DFT results

Task: estimate the HSE06 result for pyrochlore La2Hf2O7 in Fd-3m.
Answer: calculated least direct gap 5.95 eV, density 7.95 g/cm³ and energy above competing phases -66 meV/atom
Experimentally, it has a density of 7.84 g/cm³ (pyrochlore).

Q: What does r2SCAN give for CuAg9 in P4/mmm?
A: The elongation of the equilibrium shape is 1, the flatness of the equilibrium shape is 1.028, the share of the equilibrium shape on its main form of face is 62 %, the mean surface energy of the equilibrium shape is 0.98 J/m², the formation energy of a 5 nm particle is 0.159 eV per atom and the sphericity of the equilibrium shape is 0.93.

Task: estimate the r2SCAN result for LaScNiP2 (10-10) in P63mc (non-spin-polarized).
Answer: surface energy 1.4 J/m2

Task: estimate the r2SCAN result for Sr2PdO3 in Immm.
Answer: calculated band gap 0.6 eV

Task: estimate the r2SCAN result for Mn in P4132.
Answer: elongation of the equilibrium shape 1, flatness of the equilibrium shape 1, mean surface energy of the equilibrium shape 1.825 J/m², formation energy of a 5 nm particle 0.218 eV per atom and sphericity of the equilibrium shape 0.99

Q: What does r2SCAN give for Sc6NiSb2 (10-10) in P-62m?
A: The surface energy is 1.1 J/m2.

Q: What does QSGW with the vertex give for Mg2Si2As3P in C2?
A: The band gap by QSGW with the vertex is 2.17 eV and the least direct gap by QSGW with the vertex is 2.17 eV.

Task: estimate the r2SCAN result for Gd3WO6(BO3) in P63 (remark: the magnetic order is undecided).
Answer: net moment 0.5 μB/atom